Cu2ZnI2Cl2 (Cmm2, No. 35) by r2SCAN → me* 0.28 mₑ
Cs2PbS2O8 (R-3m, No. 166) by mBJ → me* 1.55 mₑ
Cs3NaTe (Pm-3m, No. 221) by SOGGA → me* 0.26 mₑ
InGa3Bi4S4 (P1, No. 1) by HSE06+D3(BJ) → me* 0.32 mₑ
Ag3NbS2Se2 (Cmm2, No. 35) by PBEsol (remark: doubtful) → me* 1.22 mₑ
BePb3S4 (C2/m, No. 12) by PBEsol → me* 0.23 mₑ
GaPSiSe (P3m1, No. 156) by r²SCAN+D3(BJ) → me* 0.30 mₑ
Sr4SeTe2S (Cmmm, No. 65) by LDA+SOC (remark: doubtful) → me* 0.32 mₑ